crystal & symmetry & system & method & remark & result \\
\hline
Hf on Te's site in free-standing monolayer 2H-MoTe2 & - & - & r²SCAN+rVV10 with spin–orbit coupling & the same atoms are lower as another defect; such values missed their lab check & trap level Et − Ev (0/-1) 1.15 eV; trap depth Ec − Et (0/-1) -0.11 eV; CTL (0/-1) w.r.t. vacuum -3.80 eV \\
uncovered (111) face of iridium & - & Si atom (bonded to 3 C and Cl) of intact adsorbed SiMe3Cl, surface coverage 0.98 nm⁻² & RPBE ΔSCF on r²SCAN+rVV10 geometries & its lab check passed, but had no case like this; at best metastable, as a reacted form is lower & silicon 2p3/2 electron binding energy below the Fermi level after calibration against a single experimental peak 100.93 eV \\
pristine TiN(100) & - & reaction Mo(PhEt)2 → Mo(PhEt)* + PhEt* (Mo(PhEt)2 = bis(ethylbenzene)molybdenum) at a full inhibitor layer of trimethoxy(propyl)silane (bound by Si(nPr)(OMe)3 → SiC5H13O2* + CH3O*; 1.7 per nm²), less one molecule per cell,, A = 1.78 nm² per cell & r²SCAN+rVV10 & not checked against measurements; its electronic state is in doubt & ΔE_rxn (separated reactants → adsorbed products) -1.13 eV \\
Ag & Fm-3m & isolated 0.44 nm thick (110) slab, 3 ML, T = 300 K, I ∥ [001] & r2SCAN & not checked against measurements & ballistic conductance per unit width 5.21 G₀/nm; area-normalized ballistic conductance 0.928 ×10¹⁵ S/m²; ballistic conductance per unit area normalised by its bulk value 1.08; (σ/τ)/(σ/τ)_bulk at equal constant τ 0.936 \\
isolated Zn adatom on W(110) & - & before reaction with the surface & RPBE & the same calculation in r2SCAN+rVV10 missed its lab check & E_bind vs. free atom (> 0 if bound) 1.13 eV \\
adlayer of Me-amd on Ru/Si-terminated CsCl-type RuSi(110) & - & 1.7 nm² cell, Me-amd: N,N'-dimethylacetamidinate & optB88-vdW//rev-vdW-DF2 & not checked against measurements & adlayer formation energy per adsorbate at 0.6 nm⁻², from CH4(g), NH3(g) and H2(g) 2.87 eV; adlayer formation energy per adsorbate at 1.2 nm⁻², from CH4(g), NH3(g) and H2(g) 2.98 eV; adlayer formation energy per adsorbate at 1.8 nm⁻², from CH4(g), NH3(g) and H2(g) 2.99 eV; adlayer formation energy per adsorbate at 2.4 nm⁻², from CH4(g), NH3(g) and H2(g) 3.02 eV; adlayer formation energy per adsorbate at 2.9 nm⁻², from CH4(g), NH3(g) and H2(g) 3.05 eV; adlayer formation energy per adsorbate at 3.5 nm⁻², from CH4(g), NH3(g) and H2(g) 3.11 eV \\
α-cristobalite SiO2(101) with 4.9 single silanols per nm² & - & band of the Mo-C stretch of C bonded to Mo and O (the lower in wavenumber of 2 such; one mode per cell) at the reacting site after the step Mo(CO)6 → Mo(CO)5* + CO, 1.6 nm² cell & rev-vdW-DF2 & not checked against measurements; the product may have lower forms & absolute IR intensity A per cell (E-field perpendicular to the surface) 0.3 km/mol \\
amorphous In-Ga-Zn oxide (In:Ga:Zn = 1:1:2) & - & O atom (neighbours Ga at 1.81 Å (which has 3 O), In at 2.07 Å (5 O), In at 2.16 Å (5 O); 2.71 Å from the defect) at an O vacancy (charge +1; the missing O was bonded to 1 In and 2 Ga; nearest metals Ga at 1.8 Å, In at 2.3 Å, Ga at 3.0 Å, Zn at 3.1 Å and Ga at 3.4 Å) & HSE06 on r²SCAN geometries & a learned potential made the glass; it may ionize in a larger cell; this form is never the stable one in HSE06 & local s spin magnetization inside the PAW sphere 0.013 electrons; p-orbital spin population in the atom's PAW sphere 0.062 electrons \\